Simulation summary

Compound & Symmetry & Case & Functional & Remark & Result \\
\hline
Ti(CH3CH(CH3)O)2(NH) adsorbed on N/Ti-terminated TiN(100) & - & - & rev-vdW-DF2 & this method missed its lab check & formation energy E_f with respect to solid titanium and gaseous CH4, H2O, NH3 and H2 -0.39 eV \\
titanium atom replacing molybdenum in a free-standing 2H-MoSe2 monolayer & - & - & dielectric-dependent range-separated hybrid r²SCAN & such values missed their lab check & E(+/0) - E_VBM 0.25 eV; donor ionization energy (+/0) 2.18 eV; charge-state transition energy E(+1/0) on the absolute vacuum scale -5.73 eV; acceptor ionization energy (0/-) 1.05 eV; E_CBM - E(0/-) 1.39 eV; charge-state transition energy E(0/-1) on the absolute vacuum scale -4.94 eV \\
cubic Laves phase TaBe2 & - & r2SCAN-relaxed structure & GGA-PBEsol & - & mean Fermi velocity vF 3.37 ×10⁵ m/s \\
wurtzite ZnO & - & Zn-site Sb, [defect] = 1×10²⁰ cm⁻³, q = +1, ignoring scattering from mobile carriers & r²SCAN + T-matrix and Boltzmann transport & this method missed its lab check on dopants that give free carriers; the defect's scattering is probably a little low & phonon thermal conductivity normal to the c-axis at 300 K 21.1 W/(m K); c-axis lattice thermal conductivity κL at 300 K 24.1 W/(m K) \\
clean (110)-oriented RuAl surface & - & O atom (bonded to Al and 2 Ru of the surface) of reacted RuO4 (split into O2Ru (on Al and Ru) and 2 × O (on Al and Ru)), coverage 1.00 × 10¹⁴ cm⁻² & PBEsol ΔSCF on r²SCAN+rVV10 geometries & its lab check passed, but had no case like this; other products may be lower & Fermi-referenced O 1s XPS binding energy calibrated to a single measured peak 530.11 eV \\
amorphous Al2O3 film surface with an areal OH density of 7.2/nm² & - & inhibitor layer of trimethylamine (bound by NMe3 → NMe3*), 1.11 nm² supercell & ωB97M-V//r²SCAN+rVV10 & r2SCAN+rVV10 missed its lab check on layers' densities and losses; another form might fill its gaps; one patch of a glass that a learned potential made; the slab has a lower form; this layer may not form & full-layer coverage, until sites run out or further molecules gain over 0.5 eV less than the first 0.9 molecules per nm² \\
RhSi & Pnma, #62 & Rh excess of 0.2 at.% & PBEsol + dilute-defect thermodynamics & the same calculation in r2SCAN missed its lab check on diffusion in compounds & Ea,eff for V_Si-mediated diffusion along [001] at 300 °C (formation + migration) 2.46 eV; Ea,eff for Si_i-mediated diffusion along [001] at 300 °C (formation + migration) 4.97 eV \\
a-InGaZnO4 model prepared by cooling at 3 K/ps & - & O atom (bonded to 3 In and 1 Ga; 3.70 Å from the defect) at interstitial H (charge +1; as a hydroxyl; nearest metals Zn at 2.5 Å, In at 2.6 Å, Ga at 2.9 Å, Zn at 2.9 Å and Zn at 3.1 Å) & LAK on r²SCAN geometries & such values missed their lab check; a learned potential made the glass; includes a lasting rearrangement of the glass; the sign means little, as η is near 1 & ¹⁷O C_Q -1.95 MHz \\
product complex of the gas-phase ligand exchange Ti(N(CH3)2)4 + AlH(CH3)2 → TiH(N(CH3)2)3 + Al(N(CH3)2)(CH3)2 & - & singlet state & ωB97X-D3(BJ) & - & entropy with respect to the infinitely separated reactants (298 K, 1 bar) -233.1 J/(mol K); N–Al bond length (additional bond between the reactants) 1.95 Å; Mayer bond order for the additional inter-reactant N-Al bond 0.56; Hirshfeld charge of the first reactant fragment 0.17 e \\
Al(C2H5)3* → Al(C2H5)2* + C2H5* on Al/Sc-terminated Al3Sc(111) with 10.3 Sc/nm² preadsorbed & - & surface cell area 1.16 nm² & r²SCAN+rVV10//rev-vdW-DF2 & the same calculation in rev-vdW-DF2 missed its lab check on clean surfaces' barriers; the saddle has no imaginary mode on a rigid slab; the surface itself rearranges; the program warned about an electronic state & transition-state energy relative to the gas-phase reactant -2.60 eV; transition-state destabilization relative to the clean surface, both energies referenced to the gas (positive = less stable) -1.26 eV \\
LiAl & Fd-3m, #227 & Al self-interstitial & r²SCAN + defect scattering theory & not checked against measurements; may not be converged with the cell's size; a host atom left its site as it relaxed; another form has nearly the same energy & Δρ0/c in the dilute limit 45.3 μΩ cm per at.% \\
polar orthorhombic (Pca21) ZrO2 with Ce on 6.25% of the cation sites & - & (111) film at +3% biaxial strain, one quasi-random Zr30Ce2O64 cell, uniform polarization reversal through the tetragonal structure & GGA-PBEsol & not checked against measurements; the tetragonal structure is distorted & relative energy of the reversed state (initial state = 0, dopants not redistributed) -5.6 meV per formula unit; spontaneous polarization Ps (half the switched charge along c) 39.8 μC/cm2 \\
In-Ga-O in the amorphous phase (In:Ga at. ratio 1:2) & - & Ga atom (bonded to 4 O and 1 H; to 5 O without the defect; 1.85 Å from the defect) at an O vacancy holding two H (charge +2; as one H on metal and a hydroxyl; the missing O was bonded to 4 Ga; nearest metals Ga at 1.8 Å, Ga at 2.0 Å, Ga at 2.2 Å, Ga at 2.2 Å and Ga at 3.3 Å) & r²SCAN & not checked against measurements; a learned potential made the glass; without the cell's charged background, about 0.2 eV higher per unit of positive charge; with the core hole its sign may differ & initial-state chemical shift of the Ga 1s binding energy from its mean in the defect-free film 0.50 eV; defect-induced initial-state shift in the Ga 1s binding energy of the same atom 0.44 eV \\
bare Cu(111) & - & F atom (bonded to 3 Cu of the surface) of reacted FNO (split into F (on Cu) and NO (on Cu)), coverage 1.14 per nm² & RPBE ΔSCF on r²SCAN+rVV10 geometries & not checked against measurements; other products may be lower & F 1s core-level shift (CLS) from F bound to N in gas-phase FNO after conversion to the vacuum scale by adding the adsorbate-free surface's work function -4.08 eV \\
tellurantimony (Sb2Te3) & - & Te-site Cl, site 3a, first shell 6 × Sb at 3.17 Å on average, μi = μi(elemental) & r²SCAN+rVV10 with HSE06 band edges & an unsure finite-size correction; not checked against measurements & defect formation enthalpy with the Fermi energy at midgap -0.84 eV; thermodynamically stable charge state at EF = E_VBM + Eg/2 1 e \\
gas-phase reaction AlH(CH3)Cl → Al(CH2)Cl + H2 & - & - & CCSD(T)//PBE0-D3(BJ) & not checked against measurements & enthalpy of reaction at 298 K 289.6 kJ mol⁻¹ \\
the gas-phase dissociation [InF3]2 → InF3 + InF3 & - & - & r²SCAN-D4//ωB97X-D3(BJ) & not checked against measurements & BDE(0 K) 2.12 eV \\
one K atom on a free-standing 1H-WSe2 sheet with an O impurity on one Se site of the upper surface & - & where the adatom comes to rest after approaching the upper face & r²SCAN+rVV10 & this method missed its lab check & atom height above the monolayer mid-plane 3.56 Å \\
Si2Cl6 on θ = 0.5 ML O (threefold hollows, 2×1) on W(110) & - & associative (non-dissociative) adsorption at 0.88 nm⁻² & r²SCAN+rVV10 & at best metastable, as a reacted form is lower in r2SCAN+rVV10 & E_def,surf 0.01 eV; adsorbate contribution to the deformation energy 0.08 eV; E_int between the deformed adsorbate and surface -0.85 eV; E_ads,nl (nonlocal dispersion part of the adsorption energy) -0.64 eV \\
dissociation step *CH2NH2 → *CH2 + *NH2 on the (100) facet of HfN terminated by both Hf and N & - & - & optB88-vdW//rev-vdW-DF2 & the same calculation in rev-vdW-DF2 missed its lab check; the program warned about an electronic state & barrier height from the adsorbed reactant to the transition state 1.01 eV \\
amorphous WO3 slab with a surface OH density of 4.1 per nm², modeling the native oxide on tungsten & - & HfCl4 adsorbed on a full inhibitor layer of acetic acid (bound by AcOH + OH* → C2H3O2* + H2O; 3.4 per nm²), 1.46 nm² supercell & transition-state theory on rev-vdW-DF2//r²SCAN+rVV10 & not checked against measurements; one patch of a glass that a learned potential made; with estimated vibrations & Ea(molecular desorption, 250 °C) in the Arrhenius rate law 1.09 eV; common logarithm of k_des in s⁻¹ for the molecularly adsorbed species leaving intact at 150 °C 5.3; common logarithm of k_des in s⁻¹ for the molecularly adsorbed species leaving intact at 250 °C 7.8; common logarithm of k_des in s⁻¹ for the molecularly adsorbed species leaving intact at 350 °C 9.5 \\
O vacancy–NH complex near the amorphous SiO2/amorphous InGaZnO4 interface (model 2) & - & at a depth of 0.5 Å in amorphous InGaZnO4 from interface 1 & r²SCAN & one site in one model; a metastable level in HSE06; the glass itself may hold the carrier; the passivant doesn't stay bonded at the defect; includes a wider rearrangement of the stack; the same calculation in HSE06 missed its lab check & Fermi level above the amorphous InGaZnO4 VBM at which charge states +3 and +2 have equal formation energy 0.07 eV \\
bare Rh(111) surface & - & F atom (bonded to W, and to Rh of the surface; one of 3 alike) of intact adsorbed WF6, coverage 1.01 × 10¹⁴ cm⁻² & PBEsol ΔSCF on r²SCAN+rVV10 geometries & not checked against measurements & F 1s core-level shift (CLS) from F bound to W in gas-phase WF6 after conversion to the vacuum scale by adding the adsorbate-free surface's work function -4.58 eV \\
alpha-quartz GeO2 & P3121, #152 & O-site N, charge +1, spin 1, about C1 symmetry, nucleus: Ge with 3 O at 1.71 to 1.72 Å and 1 N at 1.95 Å, 1.95 Å from the atom with the most spin & r²SCAN on HSE06 geometries & a lower, rearranged state exists & e²qQ/h of ⁷³Ge -56.3 MHz; ∫(ρ↑ − ρ↓) dV over the atom's Voronoi cell -0.011 electrons \\
AlH2* + CuCl* → AlH2Cl* + Cu* step on the (001) surface of θ-CuAl2 with Al termination & - & - & RPBE//rev-vdW-DF2 & the saddle is only one stage's, and another may be higher; a lower minimum lies just before the saddle; DFT didn't follow the whole path & activation barrier from reactants adsorbed at infinite separation 0.20 eV \\
gas-phase dissociative ionization e⁻ + MoCpMe(CO) → MoCpMe + CO⁺ + 2 e⁻ & - & - & r²SCAN-D4//ωB97X-D3(BJ) & not checked against measurements; a ground state's spin is unsure & thermochemical threshold Eth(0 K) 15.77 eV \\
pristine Mo(110) & - & reaction Mo(PhEt)2 → C16H19Mo* + H* (by C-H scission; Mo(PhEt)2 = bis(ethylbenzene)molybdenum) at a full inhibitor layer of bis(dimethylamino)dimethylsilane (bound by SiMe2(NMe2)2 → SiC6H17N2* + ½ H2; 2.0 per nm²), 1.54 nm² supercell & r²SCAN+rVV10 & the inhibitors move aside, over an unknown barrier & net Bader charge of the reacting C atom at the TS -0.21 e; net Bader charge of the reacting H atom at the TS -0.20 e \\
gaseous PbOCl2⁺ & - & doublet, cation of: dichlorooxolead & ωB97X-D3(BJ) & - & vibrational wavenumber in the harmonic approximation (mode 1 out of 6, lowest first) 75 cm^-1; vibrational wavenumber in the harmonic approximation (mode 2 out of 6, lowest first) 98 cm^-1; vibrational wavenumber in the harmonic approximation (mode 3 out of 6, lowest first) 104 cm^-1; vibrational wavenumber in the harmonic approximation (mode 4 out of 6, lowest first) 391 cm^-1; vibrational wavenumber in the harmonic approximation (mode 5 out of 6, lowest first) 424 cm^-1; vibrational wavenumber in the harmonic approximation (mode 6 out of 6, lowest first) 603 cm^-1 \\
2-cation-layer free-standing (0001) slab of hexagonal wurtzite AlN (P63mc) & - & 2×2 supercell, 3 F⁻ adsorbed on the positive surface and as many H⁺ on the negative surface per 33 Å² cell & r²SCAN+rVV10 & not checked against measurements & interplanar spacing of cation planes 1 and 2, indexed from the surface the polarization points toward 2.488 Å \\
H-covered Si0.5Ge0.5(001) 2×1 surface, epitaxially strained by −2.0% to match Si & - & reaction H* + H* → H2(g) (recombinative desorption) at neighbouring atoms of two dimers in one row (Si-H and Ge-H), 2.36 nm² surface cell & transition-state theory on HSE06-D3(BJ)//r²SCAN+rVV10 & r2SCAN+rVV10 missed its lab check on barriers; one random arrangement of the alloy & log10 of the rate coefficient for crossing the barrier, in s⁻¹, at 400 °C -0.8; log10 of the rate coefficient for crossing the barrier, in s⁻¹, at 600 °C 2.7; log10 of the rate coefficient for crossing the barrier, in s⁻¹, at 800 °C 4.9; log10 of the rate coefficient for crossing the barrier, in s⁻¹, at 1000 °C 6.4 \\
gaseous TaF4(OEt) & - & - & PBE0-D3(BJ) & - & dipole moment 3.86 D; HOMO level -9.77 eV; calculated E_gap (HOMO-LUMO) 8.01 eV; zero-point vibrational energy 208.3 kJ mol⁻¹; standard absolute molar entropy, 298 K 442 J/(mol K); strongest infrared absorption peak, harmonic wavenumber 1144 cm^-1 \\
bare Ru(0001) & - & reaction [C4H9S]* + Ru(EtCp)2 → EtCp* + [C4H9S]Ru(EtCp) (Ru(EtCp)2 = bis(ethylcyclopentadienyl)ruthenium) at a full inhibitor layer of butanethiol (bound by BuSH → C4H9S* + ½ H2; 5.7 per nm²), 1.57 nm² cell, gas at 10 Pa & transition-state theory on optB88-vdW//r²SCAN+rVV10 & not checked against measurements; from a constrained structure, not a true saddle; with estimated vibrations & common logarithm of the forward reaction rate coefficient (per second, from the adsorbed state) at 250 °C -68.6 \\